Calculated properties

[optB88-vdW] W₃Si₄ (I4/mmm, no. 139), +3.38% shear strain between [110] and [001]: DOS within ~0.2 eV of E_F = 0.183 states/eV per atom
[MACE-MPA-0 (machine-learned potential)] Pd4NiAu (P4/mmm): bulk modulus B = 151 GPa
[HSE] YZrPb (P4/nmm, no. 129): E_form = -0.57 eV per atom
[PET-OMAD-S (machine-learned potential)] Mg₃MoP₄ (Pmn2₁, no. 31), +1% uniaxial strain along [100]: softest optical mode frequency at q = 0 (negative if unstable) = 49.07 1/cm